DFT results

formula, case, theory, remark, vertical emission energy for radiative capture of an electron by the defect in charge state +4 [eV]
baddeleyite-type HfO2, "Se_O defect, on the O site with 4 Hf neighbours at a mean 2.20 Å, net spin 0 μB at charge +4 and 1 μB at charge +3, in a metastable form at charge +3", r²SCAN, it has rearranged away from the named sites; one charge is never the lowest (negative U); such energies were too low in their lab check, 0.94